Calculated properties

an extra Ru atom in amorphous Y2Si2O7 (charge 0, mean over cells) was studied in DFT-r2SCAN (remark: a learned potential made the glass; a saddle is unconfirmed), where its Ru Bader charge, transition-state configuration of migration equals 0.06 e, its total magnetization at the diffusion saddle point equals 0 μB, its nearest-neighbor distance of Ru at the transition state of migration equals 2.04 Å and its glass strain energy at the top of the migration barrier equals 1.96 eV.
gaseous COBr⁺ (singlet, cation of: bromooxocarbon) was studied in ωB97X-D3(BJ), where its harmonic normal-mode frequency no. 1 of 4 counted from the lowest equals 452 cm^-1, its harmonic normal-mode frequency no. 2 of 4 counted from the lowest equals 452 cm^-1, its harmonic normal-mode frequency no. 3 of 4 counted from the lowest equals 629 cm^-1 and its harmonic normal-mode frequency no. 4 of 4 counted from the lowest equals 2340 cm^-1.